Calculated properties

Compound, Space group, System, Method, Remark, Mean distance from the F site to its first shell of neighbours [Å]
Cs3LuF3Br3, No. 160, at 1 GPa, PBEsol, doubtful, 2.039